DFT results

HSE06-D3//r2SCAN+rVV10 run on SiH2Cl2 on GaN(0001) where there are three F to every four outermost Ga atoms, coverage 0.95 per nm², reacted: split into SiH2Cl (on F and Ga) and Cl (on Ga), 1 Si-Cl bond opened (remark: not checked against measurements; the slab has an unscreened polarization field; other products may be lower) finished: reactive chemisorption energy, gas-phase reference (negative = exothermic) = -1.96 eV
HSE06-D3//r2SCAN+rVV10 run on MoCl5/β-Si3N4(0001) (clean surface), coverage 0.67 per nm², reacted: split into MoCl3 (on N and Si) and 2 × Cl (on Si), 2 Mo-Cl bonds opened (remark: not checked against measurements; the surface is metastable, as it has a lower form; other products may be lower) finished: reactive chemisorption energy, gas-phase reference (negative = exothermic) = -8.36 eV
ωB97M-V//r2SCAN+rVV10 run on SiH3(NiPr2) adsorbed on the hydroxylated (0001) surface of wurtzite ZnO with 5.6 bridging OH per nm², coverage 0.92 per nm², reacted: split into SiC6H16N (on O) and H (on Zn), 1 Si-H bond opened (remark: not checked against measurements; the slab has an unscreened polarization field; other products may be lower) finished: reactive chemisorption energy, gas-phase reference (negative = exothermic) = -2.07 eV
HSE06-D3//r2SCAN+rVV10 run on ClF3 on 1 ML H-capped Si(110) (one H atop each top Si), coverage 0.80 per nm², reacted: split into Cl (on Si) and 3 × F (on Si), 3 Cl-F bonds opened (remark: not checked against measurements; other products may be lower) finished: reactive chemisorption energy, gas-phase reference (negative = exothermic) = -10.87 eV